PbHgSe2 [R3m] by LDA => volume 29 Å³/atom
Na₂CdSn [P6₃/mmc, no. 194] by PBE => lowest zone-centre optic mode frequency (negative when imaginary) 33.40 cm⁻¹